Within r2SCAN+rVV10, tetragonal AgGa3As2Te2 [P-4m2] is found to have a max. principal κ_L (300 K, BTE, r2SCAN) of 3.17 W/m·K.